Calculated properties

At the transition-state theory on RPBE with r2SCAN+rVV10's prefactor level, a single Co adatom on the Cu(100) surface alloy with 25 at.% Si in the outermost layer (remark: not checked against measurements; the adatom is metastable, as it's lower once it enters or rearranges the surface; the added element's arrangement is assumed) shows a rate per path of hopping in the easiest direction (25 °C) of 3.1e-06 s⁻¹, a rate per path of hopping in the easiest direction (100 °C) of 0.014 s⁻¹, a rate per path of hopping in the easiest direction (250 °C) of 210 s⁻¹ and a rate per path of hopping in the easiest direction (400 °C) of 43000 s⁻¹. At the transition-state theory on r2SCAN+rVV10 level, Ru/Mo(110) (single adatom, 3% biaxial tensile strain) (remark: not checked against measurements) shows a rate per path of hopping in the easiest direction (25 °C) of 2.9 s⁻¹, a rate per path of hopping in the easiest direction (100 °C) of 660 s⁻¹, a rate per path of hopping in the easiest direction (250 °C) of 330000 s⁻¹ and a rate per path of hopping in the easiest direction (400 °C) of 1e+07 s⁻¹. According to transition-state theory on PBEsol with r2SCAN+rVV10's prefactor, a single Mo adatom on Ru(0001) with a quarter monolayer of Cl (remark: not checked against measurements; it has partly or wholly broken a bond of the surface; probably depends on the cell's size; the added element's arrangement is assumed) has a rate per path of hopping in the easiest direction (25 °C) of 9.4e-06 s⁻¹, a rate per path of hopping in the easiest direction (100 °C) of 0.034 s⁻¹, a rate per path of hopping in the easiest direction (250 °C) of 400 s⁻¹ and a rate per path of hopping in the easiest direction (400 °C) of 70000 s⁻¹.